| crystal | symmetry | functional | lightness in the CIE L*a*b* color space | CIE 1976 a* coordinate | b* value | C* value in CIELAB color space |
|---|---|---|---|---|---|---|
| SrAg2Zn4 | I4/mmm | r2SCAN | 78 | 2 | -6 | 6 |
| Ga$_{5}$IrLa | P4/mmm | r2SCAN | 78 | 4 | -1 | 4 |
| BiZr$_{4}$SbP$_{2}$ | P$\bar{6}$m2 | r2SCAN | 74 | -1 | 2 | 2 |
| AuAgCu$_{2}$ | Cm | r2SCAN | 85 | 3 | 10 | 10 |
| SrPt4Ge2 | P42/mnm | r2SCAN | 81 | -2 | 7 | 7 |
| Al$_{4}$NiBa | Pmma | r2SCAN | 78 | -2 | -3 | 3 |
| Mo$_{2}$Ti | Fmmm | r2SCAN | 82 | 0.00 | 4 | 4 |
| ZnCu$_{3}$Sr$_{2}$As$_{4}$ | P$\bar{4}$m2 | r2SCAN | 68 | -3 | -4 | 5 |
| TaPd2Zn | P4/mmm | r2SCAN | 80 | 0.00 | 7 | 7 |
| FeMn$_{2}$ | I4/mmm | r2SCAN | 81 | 1 | 3 | 3 |
| Al$_{4}$Ga$_{2}$Ca | P4$_{2}$/mnm | r2SCAN | 88 | 1 | -1 | 1 |
| IrLa$_{4}$Te$_{3}$ | Cmmm | r²SCAN+rVV10 | 62 | -5 | -6 | 8 |
| SrCaCuTe3 | Cmcm | r²SCAN+rVV10 | 46 | -5 | -12 | 13 |
| B2Co3Er | P6/mmm, #191 | r2SCAN | 77 | 2 | 5 | 5 |
| Zn$_{2}$CuTi | P4/mmm | r2SCAN | 74 | 4 | -1 | 4 |
| filled skutterudite Fe$_{4}$LaP$_{12}$ | - | r2SCAN | 75 | 1 | 0.00 | 1 |
| Au$_{4}$Sr$_{2}$Ge$_{3}$Si | P$\bar{4}$m2 | r2SCAN | 76 | 4 | 4 | 6 |
| Rh$_{3}$Zr$_{2}$Mg$_{2}$ | R$\bar{3}$m | r2SCAN | 77 | -3 | 10 | 10 |
| Ag$_{2}$MgSr$_{2}$ | C2/m | r2SCAN | 88 | 2 | 3 | 3 |
| CoMoHf$_{2}$ | P4/mmm | r2SCAN | 76 | -1 | 3 | 3 |
| Cu$_{2}$Pt$_{2}$Ta | C2/m | r2SCAN | 79 | 0.00 | 2 | 2 |
| IrPd2Al2 | Cmmm | r2SCAN | 76 | 0.00 | 4 | 4 |
| TaNi2B2 | Cmc21 | r2SCAN | 77 | 2 | 4 | 5 |
| AlLa$_{5}$ | Cmmm | r2SCAN | 88 | -1 | 2 | 2 |
| NiZrSb | Pnma | r2SCAN | 75 | 0.00 | 3 | 3 |
| Au$_{2}$PdMg$_{8}$ | C2/m | r2SCAN | 90 | -3 | 3 | 4 |
| SnSrN | P4/nmm | r2SCAN | 75 | 10 | 19 | 21 |
| Al$_{2}$Rh$_{2}$Y | P4/nmm | r2SCAN | 79 | 1 | -4 | 4 |
| Sc3MgZr4 | P-1 | r2SCAN | 80 | -1 | 2 | 2 |
| Pd$_{4}$Ca$_{5}$ | C2/m | r2SCAN | 76 | 2 | 8 | 9 |
| In$_{4}$ZrSc$_{5}$ | P4/mmm | r2SCAN | 75 | 1 | -2 | 2 |
| Mg3RhAg2 | P-3m1 | r2SCAN | 82 | 6 | -1 | 6 |